{"formula": "HfTaSe4", "sg": "P-3m1", "case": "[11-20], [0001] shear strain component = +2.4%", "xc": "rev-vdW-DF2", "electronic density of states near the Fermi level (within about 0.2 eV) [states/eV per atom]": 0.398, "total energy per atom referenced to zero strain [meV atom⁻¹]": 0.679, "τ_shear [GPa]": 0.387}
{"formula": "SiSn", "sg": "Fm-3m", "case": "-0.75% biaxial strain in the (001) plane", "xc": "PBE", "remark": "without LO-TO splitting", "highest Γ-point phonon frequency [cm⁻¹]": 196}
{"formula": "HfSiO4", "sg": "Cmmm", "lab value": "HfSiO4 (amorphous): band gap = 6.0 eV", "xc": "HSE06@PBE", "computed band gap [eV]": 3.7}
{"formula": "SnVN2F2", "sg": "Pm", "xc": "PET-OMat-S (machine-learned potential)", "Voigt–Reuss–Hill shear modulus [GPa]": 49.08, "Young's modulus E in the Hill approximation [GPa]": 133.8}